DFT results

- Ba$_2$Cd$_2$AsSbF$_2$ (P4mm, no. 99): MGGAC m$_e$* 0.25 m0
- MnFe$_2$MgN (P4/mmm, no. 123), (001) plane strained biaxially by -1%: PBEsol ε$_⊥$ (normal to the (001) plane) 0.577 %
- NpCu$_4$Al$_8$ (I4/mmm, no. 139), (001) plane strained biaxially by +4.5%: PBEsol (remark: doubtful) electronic density of states near the Fermi level (within about 0.4 eV) 0.699 states/eV per atom, spin polarization near the Fermi level 52.67 %
- β-HgS (F-43m, no. 216): HSEsol (remark: doubtful: it includes the strain energy of another functional's geometry) energy relative to the P3221 phase -21.37 meV atom⁻¹
- Rh$_5$Pd (P-3m1, no. 164): MACE-MPA-0 (machine-learned potential) average volume per atom 14.3 Å^3/atom
- AsBi (C2/m, no. 12): HSE06 calculated E$_{gap}$ 0.00 eV
- MoRu5CoAl5 (I-4m2): OFR2 (remark: doubtful: it includes the strain energy of another functional's geometry) formation energy per atom -0.58 eV per atom
- TiNbRh$_6$Pb$_4$ (Cmmm, no. 65): PET-MAD-S 1.6 (machine-learned potential) (remark: doubtful: it relaxed to a cell whose proportions differ from the given one's by over 8%) bulk modulus K 126 GPa
- Mg$_3$NbIr$_4$ (Cmmm, no. 65): r2SCAN calculated E$_{gap}$ 0.00 eV
- PtSe$_2$ (P6$_3$/mmc, no. 194): LDA (remark: doubtful: it includes the strain energy of another functional's geometry) energy relative to the P21/c phase 250.1 meV atom⁻¹
- MnFeGe$_2$ (P4/mmm, no. 123): PBEsol+DMFT max. long-lived d moment (PM state) 0.669 Bohr magnetons, max. instantaneous d moment 2.015 Bohr magnetons, QP mass enhancement 1.617
- ordered Sn$_{2.5}$Si$_{0.5}$C$_2$ (Cm, no. 8), pressurized to 16 GPa: CHGNet 0.3.0 (machine-learned potential) average volume per atom 15.4 Å^3/atom